First-principles data

Formula & Symmetry & Case & Method & Remark & Hole mass (harmonic mean over directions) [m_e] \\
\hline
magnesium gallium selenide & No. 111 & - & WC & doubtful & 0.815 \\
Pb₂Sb₂O₄ICl & No. 38 & - & DFT (r2SCAN) & - & 2.236 \\
Ba2ZnHgO4 & P2/m & 1 + 1 superlattice & mBEEF & doubtful & 1.623 \\
BaSr₂TeSeS & No. 1 & superlattice with a 1 + 1 repeat & vdW-DF-cx & - & 0.480 \\
ScSF & No. 129 & - & mBJ & - & 0.601 \\
Cd₂MgSe₂Te & No. 44 & - & DFT (PBEsol) & - & 0.245 \\
SrCaO2 & R-3m & 1 + 1 superlattice & MVS & - & 0.904 \\
Sr₃Pb₃N₂Bi₂ & No. 164 & superlattice with a 2 + 2 repeat & mTASK & doubtful: the gap is so narrow that the bands may be inverted & 0.148 \\